Computed values

[Tersoff (force field)] GeSi₃ (P4̄m2, no. 115), [100] axis strained uniaxially by +2.4%: volume = 20.9 Å³/atom
[r2SCAN+D4] In₃Ga₂P₄Sb (R3m, no. 160): volume = 24.9 Å³/atom
[PET-OMat-S (machine-learned potential)] MgPb2SnSe4 (C2/m), at 3 GPa: volume = 25.7 Å³/atom
[DFT (PBEsol)] BaSrMgAs₂ (Cmc2₁, no. 36): volume = 29.6 Å³/atom
[DFT (PBEsol)] CdGeAsSb (Cc), +2% biaxial strain in the (100) plane: volume = 28.6 Å³/atom
[HISS] TaNbBi2 (Pmm2), -1% biaxial strain in the (010) plane: volume = 22.1 Å³/atom
[HSE06 hybrid DFT] Pb₄AsSbBr₂ (P2/m, no. 10): volume = 32.5 Å³/atom
[PBE0+SOC] Ag₂Ga₂SeSTe₂ (C2, no. 5): volume = 26.9 Å³/atom